Computed values

Calculations on the (100) Hf1 O6 Sn1 Sr2 surface (space group No. 87) (8.5 Å film) with DFT-LDA yield an ionization energy of 6.3 eV.
With DFT-LDA, we obtain for the (11-20) In1 Na1 Se2 surface (space group No. 166) (4.0 Å film) an ionization energy of 5.8 eV.
With DFT (PBEsol), we obtain for the (010) Al2 Ga1 P3 surface (space group No. 44) (11.6 Å film) an ionization energy of 5.5 eV.
Calculations on the (010) ordered Ge0.5Si0.5O2 surface (space group No. 14) (4.4 Å film) with HSE06@PBE yield an ionization energy of 10.0 eV.
With r2SCAN meta-GGA, we obtain for the (001) sodium tetrathioantimonate surface (space group No. 217) (14.2 Å film) an ionization energy of 6.5 eV.
In the lab, GaN (P63mc) shows an ionisation energy of 7.5 eV (p-type; sum of electron affinity and band gap). Calculations on the (10-10) α-gallium mononitride surface (5.5 Å film) with HSE06@PBE yield an ionization energy of 6.6 eV.
With DFT-LDA, we obtain for a 2D sheet of boron nitride (space group No. 187) (2 layers) (remark: doubtful) an ionization energy of 6.2 eV.
With DFT-LDA, we obtain for a 2D sheet of rhombohedral chromic bromide (1 layer) an ionization energy of 6.4 eV.
Calculations on the (0001) beta-trisilicon tetranitride surface (7.3 Å film) with HSE06 hybrid DFT yield an ionization energy of 6.6 eV.
With DFT (PBEsol), we obtain for the (110) surface of SnSiO4 (space group C2221) (5.1 Å film) an ionization energy of 8.3 eV.
With HSE06@PBE, we obtain for a 2D sheet of ordered WSe1.5Te0.5 (space group No. 26) (2 layers) (remark: doubtful) an ionization energy of 5.3 eV.
With optB86b-vdW, we obtain for a 2D sheet of Bi1 Ge1 Sb1 Te4 (space group No. 12) (2 layers) an ionization energy of 4.9 eV.
Calculations on the (100) Al2 Ga1 Sb3 surface (space group No. 44) (4.4 Å film) with DFT (PBEsol) yield an ionization energy of 5.0 eV.
With r2SCAN+rVV10, we obtain for the (010) I1 Li1 O1 Pb1 surface (space group No. 12) (8.1 Å film) an ionization energy of 5.6 eV.
With DFT (PBEsol), we obtain for the (100) ordered In0.5Ga0.5P surface (space group No. 31) (6.0 Å film) an ionization energy of 5.5 eV.
Calculations on the (11-20) CuPt-ordered Ga0.5Al0.5As surface (8.1 Å film) with DFT (PBE) yield an ionization energy of 5.2 eV.